Computed values

According to HSE06+SOC, electrons in PtBe5 in F-43m has a Seebeck coefficient (1e+18 cm⁻³ doping, 300 K) of -560 μV K⁻¹, a Seebeck coefficient (1e+19 cm⁻³ doping, 300 K) of -384 μV K⁻¹, a Seebeck coefficient (1e+20 cm⁻³ doping, 300 K) of -207 μV K⁻¹ and a Seebeck coefficient (1e+21 cm⁻³ doping, 300 K) of -74 μV K⁻¹. At the r2SCAN+SOC level, hole transport in Sc2SnTe4 in C2/m (remark: The undoped crystal's own electrons and holes change the coefficient by 10 μV/K or more up to 10¹⁹ per cm³ at 300 K, up to 10²⁰ at 600 K and up to 10²⁰ at 900 K, and the second set's often at heavier doping and lower temperature too. Those values, of which some even have their sign reversed, hang on the gap, and on giving electrons and holes the same relaxation time. r2SCAN usually makes a gap too narrow. HSE06 gives these bands a gap of 0.27 eV) shows a Seebeck coefficient (1e+18 cm⁻³ doping, 300 K) of -62 μV K⁻¹, a Seebeck coefficient (1e+19 cm⁻³ doping, 300 K) of 56 μV K⁻¹ and a Seebeck coefficient (1e+20 cm⁻³ doping, 300 K) of 78 μV K⁻¹. According to r2SCAN+SOC, hole transport in BaSrHfZrO6 in P21 has a Seebeck coefficient (1e+18 cm⁻³ doping, 300 K) of 772 μV K⁻¹, a Seebeck coefficient (1e+19 cm⁻³ doping, 300 K) of 574 μV K⁻¹, a Seebeck coefficient (1e+20 cm⁻³ doping, 300 K) of 376 μV K⁻¹ and a Seebeck coefficient (1e+21 cm⁻³ doping, 300 K) of 182 μV K⁻¹. At the HSE06+SOC level, hole transport in Bi2Se2S in Immm shows a Seebeck coefficient (1e+18 cm⁻³ doping, 300 K) of 255 μV K⁻¹, a Seebeck coefficient (1e+19 cm⁻³ doping, 300 K) of 192 μV K⁻¹, a Seebeck coefficient (1e+20 cm⁻³ doping, 300 K) of 112 μV K⁻¹ and a Seebeck coefficient (1e+21 cm⁻³ doping, 300 K) of 39 μV K⁻¹.